DFT results

Br6 Cr1 K1 Tl2 in R$\bar{3}$ by r²SCAN+U+rVV10 => effective hole mass parallel to the ab plane 1.4 m0, hole effective mass along the c axis 2.5 m0
C$_{18}$H$_{16}$BrNO$_4$ in P2$_1$ by r²SCAN+rVV10 => hole eff. mass (b direction) 10 m0
K2CaMgBi2 in P-4m2 by r²SCAN+rVV10 => effective hole mass parallel to the ab plane 1.0 m0
Ga1 Rb3 Se3 in C2/m by r²SCAN+rVV10 => effective mass of holes at 20° to the bc-plane normal 2.7 m0, hole eff. mass (b direction) 2.9 m0, hole effective mass at 20° from the c axis 8.4 m0